Formula; Space group; Functional; Result
C13H17NO4; P-1, no. 2; r2SCAN+rVV10; "N 2p PDOS per atom integrated over occupied states 3.8; band center ε_2p − E_VBM of occupied N states -4.92 eV"
TiNbSi2Sb2; P4mm, no. 99; DFT-r2SCAN; "Ti 3d PDOS per atom integrated over occupied states 3.1; occupied Ti 3d band centre relative to EF -1.70 eV; Nb 4d PDOS per atom integrated over occupied states 4.5; occupied Nb 4d band centre relative to EF -2.53 eV; Si 3p PDOS per atom integrated over occupied states 2.8; occupied Si 3p band centre relative to EF -3.74 eV"